Within r2SCAN+D3(BJ), Sc$_3$Zn$_2$Ga (space group P$\bar{3}$m1, #164) is found to have a mean density of states in a window of roughly ±0.4 eV centred on E$_F$ of 0.628 states/eV per atom. Within GAM, Ti4V2C3N3 (space group P3m1) is found to have a mean density of states in a window of roughly ±0.4 eV centred on E$_F$ of 0.471 states/eV per atom. Ba2Pb6Se5S3 (space group I4/mmm) was studied in HSE06 (remark: doubtful: the cell and its end members may not have kept one structure), where its enthalpy of mixing ΔH$_{mix}$ from the P4/mmm end members BaPb$_3$S$_4$ and BaPb$_3$Se$_4$ equals 11.45 meV atom⁻¹. ordered Mg$_{0.5}$Zn$_{0.5}$Hf$_2$O$_5$ (space group Amm2, #38) was studied in PBEsol, where its conduction-band effective mass equals 0.52 m₀. Within r2SCAN, a neutral Pt vacancy (6-fold site) in La2Pt6Pd2P (space group Cm) (33-atom cell) is found to have a mean density of states in a window of roughly ±0.4 eV centred on E$_F$ of 0.438 states/eV per atom. Co$_{\mathrm{Ir}}$ in CaIrP (space group P2$_1$3, #198) (1 in 8) was studied in HSE06, where its substitutional energy equals 1.41 eV. Ta$_3$Mo$_5$ (space group I4/mmm, #139) was studied in r2SCAN, where its E$_f$ equals -0.17 eV/atom. Within r2SCAN, Al$_{\mathrm{Ga}}$ in Y$_2$GaTe (space group C2/c, #15) (1 in 10) is found to have a mean density of states in a window of roughly ±0.4 eV centred on E$_F$ of 0.546 states/eV per atom.